Calculated properties

DFT-r2SCAN run on low-density a-InGaZnO₄ (ρ = 4.75 g/cm³), O atom (of those within 4 Å) whose 1s level changes most at an O vacancy holding two H (charge 0) (remark: such values missed their lab check; a learned potential made the glass) finished: size of the quadrupole coupling C_Q of ¹⁷O (mean over 8 sites) = 4.06 MHz, size of the quadrupole coupling C_Q of ¹⁷O (lowest of 8 sites) = 2.28 MHz, size of the quadrupole coupling C_Q of ¹⁷O (highest of 8 sites) = 5.31 MHz, scatter (1σ) of the size of the quadrupole coupling C_Q of ¹⁷O (over 8 sites) = 1.20 MHz